With HSE06+D3, we obtain for Sn4Cu3Se2I7 (P3m1, #156) a total magnetic moment per atom of 0.00 μB/atom.